Simulation summary

## c-boron nitride, C–vacancy complex (C_B–Vac_B), charge +1, spin 3/2, about Cs symmetry, nucleus: C with 4 N at 1.45 to 1.52 Å, part of the defect, 4.08 Å from the atom with the most spin
HSE06 results
¹³C hyperfine tensor eigenvalue with the smallest absolute value: -4.09 MHz
principal ¹³C hyperfine coupling constant of intermediate magnitude: -5.95 MHz
¹³C hyperfine principal value A_zz (largest in magnitude): -5.95 MHz
core contribution to A_iso(¹³C): 0.59 MHz